Computed values

According to HSEsol, NaAs (P21/c) has a net spin moment of 0.00 μB/atom.
At the DFT (PBE) level, NiW₂B₂ (Immm) shows a net spin moment of 0.00 μB/atom.
At the DFT (r2SCAN) level, Re4BC (P-6m2) shows a net spin moment of 0.00 μB/atom.
According to DFT (r2SCAN), VMgS₂ (R-3m) has a net spin moment of 0.00 μB/atom.
At the DFT (PBE) level, LiMn₂O₄ (lithium manganate) (R3m) shows a net spin moment of 0.29 μB/atom.
According to r²SCAN+U, MnSeO₃ (manganese selenite) (Pnma) has a net spin moment of 0.00 μB/atom.
According to DFT (PBEsol), OsPa₂As (R-3m) has a net spin moment of 0.00 μB/atom.
At the DFT (r2SCAN) level, KLuF₄ (potassium lutetium tetrafluoride) (P4/mmm) shows a net spin moment of 0.00 μB/atom.
According to DFT (r2SCAN), Au₅Pt₂Rb₃ (Cmmm) has a net spin moment of 0.00 μB/atom.
At the DFT (r2SCAN) level, Nb₂EuB₆ (P6/mmm) shows a net spin moment of 0.00 μB/atom.
According to DFT (r2SCAN), Mo (molybdenum) has a net spin moment of 0.00 μB/atom.
At the DFT (r2SCAN) level, Co₇Ge (Cmmm) shows a net spin moment of 1.61 μB/atom.
At the r²SCAN+rVV10 level, ZrCs₂I₄Cl₂ (I4/mmm) shows a net spin moment of 0.00 μB/atom.
At the DFT (r2SCAN) level, ReCaF₆ (R-3) shows a net spin moment of 0.00 μB/atom.
According to DFT (r2SCAN), CrSi2 (I4/mmm) has a net spin moment of 0.00 μB/atom.
At the r²SCAN+rVV10 level, V₂Cs₅Cl₉ (F222) shows a net spin moment of 0.00 μB/atom.
According to DFT (r2SCAN), SnAlTi₆H₂ (Fm-3m) (remark: the magnetic order is undecided) has a net spin moment of 0.10 μB/atom.
At the DFT (r2SCAN) level, YCa₂N₂ (R3m) shows a net spin moment of 0.00 μB/atom.
According to DFT (r2SCAN), AuIrCsAs (P4/nmm) has a net spin moment of 0.00 μB/atom.
According to r²SCAN+rVV10, Ba₃GeSe (Cmcm) has a net spin moment of 0.00 μB/atom.
According to DFT (r2SCAN), BaAu6As2 (P4/mmm) has a net spin moment of 0.00 μB/atom.
According to DFT (r2SCAN), Mo₄TaCo₃N₈ (P6₃/mmc) has a net spin moment of 0.00 μB/atom.
At the DFT (r2SCAN) level, Sc₂PbSe₄ (R-3m) shows a net spin moment of 0.00 μB/atom.
At the r²SCAN+rVV10 level, RbSrCaCl5 (Fmmm) shows a net spin moment of 0.00 μB/atom.